Calculated properties

| crystal | space group | system | method | result |
|---|---|---|---|---|
| SiC | F-43m, no. 216 | under uniaxial tension along [211], all other stress components relaxed | r2SCAN | minimum phonon frequency over q-points commensurate with a small supercell at a tensile strain of 15% (excluding acoustic modes at Γ, imaginary given as negative) 7.70 THz |
| TaN | P-62m, no. 189 | ε phase, shear on (01-10) toward [0001] with the other five stress components relaxed | r2SCAN | lowest vibrational frequency of a small supercell strained 14% in shear (rigid translations removed, imaginary shown as negative) 3.74 THz; lowest vibrational frequency of a small supercell strained 17.5% in shear (rigid translations removed, imaginary shown as negative) 3.12 THz |
| Pd2Al3 | P-3m1 | D513 structure, in tension along [10-10], other stresses relaxed | r2SCAN | minimum phonon frequency over q-points commensurate with a small supercell at a tensile strain of 15% (excluding acoustic modes at Γ, imaginary given as negative) 1.44 THz |
| Os | P6_3/mmc, no. 194 | under uniaxial tension along [2-1-10], all other stress components relaxed | r2SCAN | minimum phonon frequency over q-points commensurate with a small supercell at a tensile strain of 10% (excluding acoustic modes at Γ, imaginary given as negative) 1.35 THz |
| PtAl2 | Fm-3m | fluorite-type structure, in compression along [110], other stresses relaxed | r2SCAN | lowest normal-mode frequency of a small supercell at 4% compression strain (center-of-mass translations omitted, negative for an unstable mode) 1.29 THz; lowest normal-mode frequency of a small supercell at 5% compression strain (center-of-mass translations omitted, negative for an unstable mode) 0.62 THz |
| Ru | Fm-3m, no. 225 | under uniaxial tension along [211], all other stress components relaxed | r2SCAN | minimum phonon frequency over q-points commensurate with a small supercell at a tensile strain of 5% (excluding acoustic modes at Γ, imaginary given as negative) 0.37 THz |
| Si | P6_3/mmc, no. 194 | hexagonal-diamond structure, in tension along [0001], other stresses relaxed | r2SCAN | minimum phonon frequency over q-points commensurate with a small supercell at a tensile strain of 15% (excluding acoustic modes at Γ, imaginary given as negative) 3.00 THz |